amorphous SiO2 with 4.1 OH per nm², reaction O-H* + CoCp2 → O-Co(C5H5)* + CpH (CoCp2 = bis(cyclopentadienyl)cobalt) at a full inhibitor layer of (dimethylamino)trimethylsilane (bound by SiMe3(NMe2) + H* → SiC3H9* + C2H7N; 2.8 per nm²), 1.45 nm² cell by HSE06-D3(BJ)//r²SCAN+rVV10 (remark: not checked against measurements; one patch of a glass that a learned potential made; the slab has a lower form) → net reaction energy with reactants and products at infinite separation 0.90 eV
amorphous Si3N4 with 4.3 NH2 and 4.3 NH per nm², reaction [C6H5S]* + MoCl5 → Cl* + [C6H5S]MoCl4 at a full inhibitor layer of benzenethiol (bound by PhSH + NH2* → C6H5S* + NH3; 3.4 per nm²), less one molecule per cell,, 1.16 nm² cell by HSE06-D3(BJ)//r²SCAN+rVV10 (remark: not checked against measurements; its edge-sharing tetrahedra may be unusually reactive; its electronic state is in doubt; one patch of a glass that a learned potential made; the slab has a lower form) → E(adsorbed products) − E(separated reactants) -1.52 eV